Calculated properties

With HISS, we obtain for the (110) surface of Sc2MoMn in P4mm (8.5 Å film) a density of states within about 0.2 eV of the Fermi level of 0.327 states/eV per atom.
Calculations on a PdZrSb₂(100) slab in No. 129 (6.3 Å thick film) with r2SCAN+SOC (remark: doubtful) yield a density of states within about 0.2 eV of the Fermi level of 0.538 states/eV per atom.
Calculations on LaPdSn₂ in No. 63 with HISS yield a density of states within about 0.2 eV of the Fermi level of 0.348 states/eV per atom.
With DFT (r2SCAN), we obtain for a HfNb₃C₂N₂(010) slab in No. 8 (6.1 Å thick film) (remark: doubtful: the cells may differ in a second way, such as a distortion that only some of them made, so their differences needn't come from the stated change) a density of states within about 0.2 eV of the Fermi level of 0.387 states/eV per atom.
With DFT (PBEsol), we obtain for a CeNi₂As₂(100) slab in No. 129 (4.2 Å thick film) a density of states within about 0.2 eV of the Fermi level of 1.615 states/eV per atom.
With DFT (r2SCAN), we obtain for a ScCo₆Ge₄Si₂(101̄1) slab in No. 191 (11.2 Å thick film) a density of states within about 0.2 eV of the Fermi level of 0.589 states/eV per atom.
With vdW-DF3-opt2, we obtain for a Hf₅Rh₄Cu(110) slab in No. 123 (9.2 Å thick film) a density of states within about 0.2 eV of the Fermi level of 0.723 states/eV per atom.
With DFT (r2SCAN), we obtain for the (11-20) surface of Sc3Zr in P-6m2 (8.1 Å film) a density of states within about 0.2 eV of the Fermi level of 1.649 states/eV per atom.
Calculations on the (110) surface of ScAu2Al in Fm-3m (4.6 Å film) with MS-B86bl (remark: doubtful) yield a density of states within about 0.2 eV of the Fermi level of 0.505 states/eV per atom.
Calculations on a Ba₂NiO₄(001) slab in No. 139 (12.9 Å thick film) with DFT (r2SCAN) yield a density of states within about 0.2 eV of the Fermi level of 0.917 states/eV per atom.
Calculations on a (001)-oriented film of Sc₂GaSn₃ (~8 Å thick, indexed on the ordered crystal's axes) with HISS+SOC (remark: doubtful) yield a density of states within about 0.2 eV of the Fermi level of 0.620 states/eV per atom.
Calculations on a (10-10) film of TiNbNi2Zn2 (about 15 Å thick) with DFT-LDA yield a density of states within about 0.2 eV of the Fermi level of 0.757 states/eV per atom.
Calculations on a MoCo₂Al(110) slab in No. 123 (9.5 Å thick film) with hybrid DFT (HSE06) yield a density of states within about 0.2 eV of the Fermi level of 0.486 states/eV per atom.
With r2SCAN+D3(BJ)-ATM, we obtain for a Sc₃P₂(010) slab in No. 62 (5.6 Å thick film) a density of states within about 0.2 eV of the Fermi level of 1.043 states/eV per atom.
Calculations on a HfNiGe(101̄0) slab in No. 186 (3.5 Å thick film) with DFT (PBEsol) yield a density of states within about 0.2 eV of the Fermi level of 1.405 states/eV per atom.
With rVV10, we obtain for a sheet of TaSn3S4Se4 in Pm (3 layers) (remark: doubtful) a density of states within about 0.2 eV of the Fermi level of 0.250 states/eV per atom.
With r2SCAN+SOC, we obtain for an Ag₇Cu₃(110) slab in No. 99 (4.0 Å thick film) a density of states within about 0.2 eV of the Fermi level of 0.314 states/eV per atom.
Calculations on an alpha-Cu₃V₂O₈(001) slab in No. 2 (6.1 Å thick film) with DFT (PBEsol) yield a density of states within about 0.2 eV of the Fermi level of 0.462 states/eV per atom, a spin polarisation near the Fermi level of -80.60 % and a largest spin moment on one atom of 0.375 μB.
Calculations on a (001)-oriented film of TaNb₂ (ca. 10 Å thick, outermost niobium exchanged for vanadium) with DFT (r2SCAN) yield a density of states within about 0.2 eV of the Fermi level of 1.120 states/eV per atom.
With hybrid DFT (HSE06), we obtain for a MoIr(110) slab in No. 123 (5.8 Å thick film) a density of states within about 0.2 eV of the Fermi level of 0.812 states/eV per atom.
Calculations on the (110) surface of Sc2Zr2Ag in I4/mmm (4.5 Å film) with hybrid DFT (HSE06) (remark: doubtful) yield a density of states within about 0.2 eV of the Fermi level of 0.895 states/eV per atom.
Calculations on a TiRh₂Al₃(110) slab in No. 123 (6.2 Å thick film) with SOGGA yield a density of states within about 0.2 eV of the Fermi level of 0.805 states/eV per atom.
With hybrid DFT (HSE06), we obtain for a Mg₄YCu₂(101̄1) slab in No. 166 (4.1 Å thick film) a density of states within about 0.2 eV of the Fermi level of 0.552 states/eV per atom.
With DFT-LDA, we obtain for the (110) surface of CaSc4Ga5 in P4/mmm (9.5 Å film) a density of states within about 0.2 eV of the Fermi level of 0.659 states/eV per atom.